{"formula": "bixbyite indium oxide", "sg": "Ia3̄, No. 206", "case": "Al_In-Si_In complex, minimum-energy configuration at every charge state", "xc": "HSE06", "remark": "not checked against measurements", "minimum principal component of the elastic dipole tensor, charge state +1, Fermi level at the valence band maximum (positive for expansion) [eV]": -24.9, "intermediate principal value of the elastic dipole tensor (positive = expansive) for charge state +1, Fermi level at the VBM [eV]": -21.2, "P_max(q = +1, E_F = E_VBM), largest eigenvalue of the elastic dipole tensor (positive = expansion) [eV]": -11.2}
{"formula": "AbC/AcB structure of antiparallel (AP) bilayer MgI₂", "case": "site order: bottom to top, uppercase = anion", "xc": "LDA", "remark": "not checked against measurements", "distance from the top atomic plane of the lower layer to the bottom atomic plane of the upper layer [Å]": 3.386, "potential step ΔV (upper minus lower vacuum) [mV]": 8.0, "ω_shear (rigid layers) [cm-1]": 13.3, "rigid-layer breathing mode frequency [cm-1]": 26.4, "ΔV (electrostatic potential averaged over atomic sites, top layer − bottom layer) [mV]": 7.7}
{"formula": "ordered In₀.₂₅Al₀.₇₅As", "sg": "P4̄3m, No. 215", "case": "Cd_In, chemically ordered alloy", "xc": "HSE06", "nearest-neighbour distance d_NN of Cd (neighbour: As), charge 0 [Å]": 2.58, "off-center distance of the Cd dopant, charge state 0 [Å]": 0.05, "nearest-neighbour distance d_NN of Cd (neighbour: As), charge -1 [Å]": 2.60, "off-center distance of the Cd dopant, charge state -1 [Å]": 0.01}
{"formula": "galena (lead sulfide)", "case": "P_Pb, chemical potentials referenced to the elemental phases", "xc": "rev-vdW-DF2 with HSE06 band edges", "remark": "not checked against measurements", "energy of defect formation with the Fermi level at the gap centre [eV]": 1.80, "favoured charge state with the Fermi energy at the middle of the band gap [e]": 1}
{"formula": "Sn-doped Sr₄Ti₃O₁₀ (Ruddlesden-Popper phase, 2 Ti replaced per 2 formula units)", "case": "lowest-energy ordering found, stress-free, space group P21/c, RP reference cell with a ≤ b", "xc": "LDA", "remark": "the same calculation in r2SCAN+rVV10 missed its lab check; the Ruddlesden-Popper cell can't hold tilts that may lower it; functionals give different space groups", "soft TO mode frequency for E ∥ a [cm-1]": 79, "soft-mode frequency ω_s in the b direction [cm-1]": 79, "soft-mode frequency ω_s in the c direction [cm-1]": 185, "relative weight of the soft mode in the phonon part of the permittivity (E ∥ a)": 0.10, "soft-mode dielectric strength normalised to the sum over all polar phonons (E ∥ b)": 0.10, "Δε_soft/ε_ion along c": 0.13}
{"formula": "amorphous In-Ga-Zn oxide (In:Ga:Zn = 4:1:1)", "case": "O atom (bonded to 2 In, 1 Ga and 1 Zn; 2.99 Å from the defect) at an O vacancy holding one H (charge -1; as H on metal; the missing O was bonded to 1 In and 2 Ga; nearest metals Ga at 1.6 Å, In at 1.7 Å, Ga at 2.1 Å, In at 3.5 Å and In at 3.6 Å)", "xc": "r2SCAN", "remark": "not checked against measurements; a learned potential made the glass; it may ionize in a larger cell; metals trap two of the electrons, and in HSE06 such forms are almost never as stable as charge +1; without the cell's charged background, about 0.2 eV higher per unit of positive charge; with the core hole its sign may differ", "ΔE_B(O 1s, initial state) with respect to the pristine-film O average [eV]": -0.24, "O 1s binding energy shift in the initial-state approximation, relative to the same atom without the defect [eV]": -0.13}
{"formula": "Cu(100) with no preadsorbed species", "case": "band of the rock of CH3 bonded to N (the highest in wavenumber of 4 such; one mode per cell) at the reacting site after the step SiMe3(NMe2) → SiMe3* + NMe2*, in-plane cell area of 1.0 nm²", "xc": "rev-vdW-DF2", "remark": "such values missed their lab check in r2SCAN+rVV10; the product may have lower forms", "band position (harmonic approximation) [cm-1]": 1171}
{"formula": "the gas-phase dissociative ionization e⁻ + AlMe(SMe) → AlMe + SMe⁺ (rearranged) + 2 e⁻", "xc": "PBE0-D3(BJ)//ωB97X-D3(BJ)", "remark": "not checked against measurements", "reaction threshold energy from thermochemistry at 0 K [eV]": 10.45}